Simulation summary

Within PBEsol, isolated Pt(ads) on biaxially strained Al(111) (ε = −3%, compressive) (remark: the same calculation in r2SCAN+rVV10 missed its lab check on metal adatoms) is found to have an adsorption energy relative to the free atom (negative = bound) of -6.522 eV. Within RPBE, a single Al adatom on Cu(110) (remark: the same calculation in r2SCAN+rVV10 missed its lab check on metal adatoms) is found to have an adsorption energy relative to the free atom (negative = bound) of -3.318 eV. an isolated molybdenum adatom on the (111) surface of silver subjected to 1.5% tensile biaxial strain was studied in RPBE (remark: the same calculation in r2SCAN+rVV10 missed its lab check on metal adatoms), where its adsorption energy relative to the free atom (negative = bound) equals -1.447 eV. Within r²SCAN+rVV10, an isolated Ga atom adsorbed on the basal plane of single-layer 1T-PtSe₂ (remark: this method missed its lab check on metal adatoms; may depend on the cell and k-mesh) is found to have an adsorption energy relative to the free atom (negative = bound) of -1.840 eV. a lone Pt adatom on biaxially stretched single-layer MoS₂ (1.5% tensile strain) was studied in HSE06+D3(BJ)//r²SCAN+rVV10 (remark: the same calculation in r2SCAN+rVV10 missed its lab check on metal adatoms), where its adsorption energy relative to the free atom (negative = bound) equals -3.098 eV. Within RPBE, an isolated Ni adatom on Ir(110) (remark: the same calculation in r2SCAN+rVV10 missed its lab check on metal adatoms) is found to have an adsorption energy relative to the free atom (negative = bound) of -4.278 eV. an isolated Pd adatom on Ti(0001) was studied in PBEsol (remark: the same calculation in r2SCAN+rVV10 missed its lab check on metal adatoms; the program warned about an electronic state), where its adsorption energy relative to the free atom (negative = bound) equals -5.434 eV. a single V adatom on monolayer h-BN was studied in HSE06+D3(BJ)//r²SCAN+rVV10 (remark: the same calculation in r2SCAN+rVV10 missed its lab check on metal adatoms), where its adsorption energy relative to the free atom (negative = bound) equals -0.539 eV.